Calculations on BaZrO3 (barium zirconium oxide) in #148 with PBEsol (remark: doubtful) yield a directional harmonic mean hole mass ⟨1/mh*⟩⁻¹ of 2.887 m_e.
With r2SCAN, we obtain for Na2Li2ZrO4 in #12 (remark: doubtful) a directional harmonic mean hole mass ⟨1/mh*⟩⁻¹ of 1.486 m_e.
Calculations on InGa5Se5S in #8 with r2SCAN+D3(BJ)-ATM yield a directional harmonic mean hole mass ⟨1/mh*⟩⁻¹ of 0.335 m_e.
With rVV10, we obtain for a nanosheet of CaOCl in #12 (1 layer) a directional harmonic mean hole mass ⟨1/mh*⟩⁻¹ of 1.712 m_e.
With PBEsol, we obtain for KSeO4F in P-1 (remark: doubtful) a directional harmonic mean hole mass ⟨1/mh*⟩⁻¹ of 7.180 m_e.
With r2SCAN, we obtain for YGaSe2 in R-3m a directional harmonic mean hole mass ⟨1/mh*⟩⁻¹ of 0.213 m_e.
With PBEsol, we obtain for Cs2YbBr4 in #139 a directional harmonic mean hole mass ⟨1/mh*⟩⁻¹ of 2.189 m_e, a polycrystalline shear modulus in the Voigt-Reuss-Hill approximation of 7.70 GPa, a Young's modulus (Voigt–Reuss–Hill average) of 20.17 GPa, a single-crystal elastic constant C11 of 42.97 GPa, a single-crystal elastic constant C12 of 4.75 GPa and a single-crystal elastic constant C13 of 7.70 GPa.
With PBEsol, we obtain for KLi2LaI6 in #146 (remark: doubtful) a directional harmonic mean hole mass ⟨1/mh*⟩⁻¹ of 1.021 m_e.
Calculations on Mg5Zn7Ge6O24 in #1 with PBEsol+D3(BJ) (remark: doubtful) yield a directional harmonic mean hole mass ⟨1/mh*⟩⁻¹ of 5.091 m_e.
Calculations on a nanosheet of MoTe2 (molybdenum(IV) telluride) in #187 (2 layers) with LAK (remark: doubtful) yield a directional harmonic mean hole mass ⟨1/mh*⟩⁻¹ of 0.621 m_e.
With r2SCAN, we obtain for Ga5Sb2AsSe3 in #25 a directional harmonic mean hole mass ⟨1/mh*⟩⁻¹ of 0.228 m_e, a polycrystalline shear modulus in the Voigt-Reuss-Hill approximation of 23.91 GPa, a Young's modulus (Voigt–Reuss–Hill average) of 59.88 GPa, a mixing energy relative to Ga5As3Se3 and Ga5Sb3Se3 in the Pmm2 structure of 10.55 meV/atom, a VRH Poisson's ratio of 0.252 and an isotropic aggregate VP of 3.771 km/s.
With PBEsol, we obtain for KGaH2 in #63 (remark: doubtful) a directional harmonic mean hole mass ⟨1/mh*⟩⁻¹ of 0.291 m_e.
Calculations on Ti2Pd2InBi in #122 with PBEsol yield a directional harmonic mean hole mass ⟨1/mh*⟩⁻¹ of 0.941 m_e, a polycrystalline shear modulus in the Voigt-Reuss-Hill approximation of 42.92 GPa, a Young's modulus (Voigt–Reuss–Hill average) of 115.1 GPa, a single-crystal elastic constant C11 of 168.5 GPa and a single-crystal elastic constant C12 of 98.23 GPa.
With PBEsol, we obtain for KHBr2 in #140 a directional harmonic mean hole mass ⟨1/mh*⟩⁻¹ of 0.972 m_e, a polycrystalline shear modulus in the Voigt-Reuss-Hill approximation of 7.15 GPa, a Young's modulus (Voigt–Reuss–Hill average) of 18.13 GPa, a single-crystal elastic constant C11 of 26.16 GPa and a single-crystal elastic constant C12 of 13.62 GPa.
With r2SCAN, we obtain for Ba2CdP2 in #72 (remark: doubtful) a directional harmonic mean hole mass ⟨1/mh*⟩⁻¹ of 0.587 m_e.
Calculations on Cd8Zn2S2Te5Se3 in #5 with r2SCAN yield a directional harmonic mean hole mass ⟨1/mh*⟩⁻¹ of 0.257 m_e and a mixing energy relative to Cd4ZnSTe4 and Cd4ZnSSe4 in the Imm2 structure of 5.307 meV/atom.
Calculations on Na2Li2MgZnTe4 in #8 with MVS yield a directional harmonic mean hole mass ⟨1/mh*⟩⁻¹ of 0.683 m_e.
With r2SCAN+D3(BJ), we obtain for LiAlTe2 in I-42d a directional harmonic mean hole mass ⟨1/mh*⟩⁻¹ of 0.457 m_e.
Calculations on ordered Na0.25Li0.75N3 in #12 with PBEsol (remark: doubtful: the cell isn't fully relaxed) yield a directional harmonic mean hole mass ⟨1/mh*⟩⁻¹ of 2.025 m_e and a mixing energy relative to LiN3 and NaN3 in the C2/m structure of 11.97 meV/atom.
Calculations on Sn2Ge8Se5STe4 in #38 with r2SCAN yield a directional harmonic mean hole mass ⟨1/mh*⟩⁻¹ of 0.147 m_e.
Calculations on BPSe4 in I-4 with optB86b-vdW yield a directional harmonic mean hole mass ⟨1/mh*⟩⁻¹ of 0.413 m_e.
Calculations on a nanosheet of Hf2ZrSnS8 in #12 (2 layers) with BEEF-vdW yield a directional harmonic mean hole mass ⟨1/mh*⟩⁻¹ of 0.377 m_e.
Calculations on Mg5CdSSe5 in #157 with PBEsol+D3(BJ) yield a directional harmonic mean hole mass ⟨1/mh*⟩⁻¹ of 0.505 m_e and a mixing energy relative to Cd6SSe5 and Mg6SSe5 in the P31m structure of 2.430 meV/atom.
With r2SCAN+D3(BJ), we obtain for a nanosheet of SnZnS2 in #8 (2 layers) a directional harmonic mean hole mass ⟨1/mh*⟩⁻¹ of 1.746 m_e.